{"formula": "NdNi2P2", "sg": "I4/mmm", "case": "(103) surface", "xc": "r2SCAN", "remark": "on (103), nearest to Ni", "final-state energy for CH4 dissociation onto adjacent sites (r2SCAN) [eV]": 1.11}
{"formula": "hexagonal Th3RuIr2Sn3(11-21)", "sg": "P-62m, hexagonal", "xc": "r2SCAN", "remark": "on the ThIr side of (11−21), nearest to Ir and Th", "final-state energy for CH4 dissociation onto adjacent sites (r2SCAN) [eV]": 0.17}
{"formula": "NdNi2Ge2", "sg": "I4/mmm", "case": "(103) surface", "xc": "r2SCAN", "remark": "on (103), nearest to Ni", "final-state energy for CH4 dissociation onto adjacent sites (r2SCAN) [eV]": 1.11}
{"formula": "tetragonal LaNi2Sb2(100)", "sg": "P4/nmm, tetragonal", "xc": "r2SCAN", "remark": "on (100), C next to Ni, H to La and Ni", "final-state energy for CH4 dissociation onto adjacent sites (r2SCAN) [eV]": 0.57}
{"formula": "trigonal Gd2CuAuPb2(10-12)", "sg": "P3m1, trigonal", "xc": "r2SCAN", "remark": "on the Cu side of (10−12), nearest to Cu", "final-state energy for CH4 dissociation onto adjacent sites (r2SCAN) [eV]": -1.08}
{"formula": "ZrNiGa", "sg": "P-62m", "case": "(11-21) surface", "xc": "r2SCAN", "remark": "on the ZrNi side of (11−21), nearest to Ni", "final-state energy for CH4 dissociation onto adjacent sites (r2SCAN) [eV]": -0.96}
{"formula": "Tb3Cu4Sn4", "sg": "Immm", "case": "(011) surface", "xc": "r2SCAN", "remark": "on (011), nearest to Sn and Tb", "final-state energy for CH4 dissociation onto adjacent sites (r2SCAN) [eV]": 0.92}
{"formula": "hexagonal EuAgP(0001)", "sg": "P6_3/mmc, hexagonal", "xc": "r2SCAN", "final-state energy for CH4 dissociation onto adjacent sites (r2SCAN) [eV]": 0.58, "r2SCAN molecular adsorption energy of CH4 [eV]": -0.17}
{"formula": "tetragonal ScZrNi2Pb2(001)", "sg": "P-4m2, tetragonal", "xc": "r2SCAN", "remark": "on the second side of (001), nearest to Ni", "final-state energy for CH4 dissociation onto adjacent sites (r2SCAN) [eV]": -0.59}
{"formula": "orthorhombic ThOsGe2(001)", "sg": "Immm, orthorhombic", "xc": "r2SCAN", "remark": "on (001), nearest to Ge and Th", "final-state energy for CH4 dissociation onto adjacent sites (r2SCAN) [eV]": 0.32}